When BaNiGe2 [Cmcm, orthorhombic] (keeping the BaNiSn2 lattice) is calculated with r2SCAN meta-GGA, the average DOS within approximately ±0.2 eV of the Fermi level is 0.687 states/eV per atom.

When Zn7HgSe7Te [P3m1] is calculated with HSE06 hybrid DFT, the V/N is 25 Å³/atom.

We ran r2SCAN meta-GGA on MgCuSTe [P4/mmm] (at 4.5 GPa) and found that its refractive index at 193 nm is 2.162 and its k at 193 nm is 1.800.

We ran r²SCAN+rVV10 on ScGe2BiTe5 [P3m1, trigonal] (-2% equibiaxial strain in (0001)) and found that its electron effective mass m* is 0.46 m_e.